Q: What does GGA-PBEsol give for CsInSe2 (I-4m2)?
A: The elastic constant C13 is 19.20 GPa, the elastic constant C33 is 45.34 GPa, the elastic constant C44 is 17.94 GPa, the Poisson's ratio (Hill average) is 0.268, the longitudinal speed of sound in a polycrystal is 3.116 km/s and the transverse speed of sound in a polycrystal is 1.755 km/s.

Task: estimate the r²SCAN result for CsHSe (R3m).
Answer: elastic constant C13 7.73 GPa, elastic constant C33 8.52 GPa, elastic constant C44 7.41 GPa, Poisson's ratio (Hill average) 0.326, longitudinal speed of sound in a polycrystal 2.081 km/s and transverse speed of sound in a polycrystal 1.057 km/s

Task: estimate the GGA-PBEsol result for TlMnF6 (R-3).
Answer: elastic constant C13 6.21 GPa, elastic constant C33 34.53 GPa, elastic constant C44 24.81 GPa, Poisson's ratio (Hill average) -0.189, longitudinal speed of sound in a polycrystal 1.918 km/s and transverse speed of sound in a polycrystal 1.460 km/s

Task: estimate the GGA-PBEsol result for VMo2 (P-3m1).
Answer: elastic constant C13 202.3 GPa, elastic constant C33 355.9 GPa, elastic constant C44 122.2 GPa, Drude plasma energy (mean over directions) 7.234 eV, Drude plasma energy (in the basal plane) 6.878 eV and Drude plasma energy (along c) 7.899 eV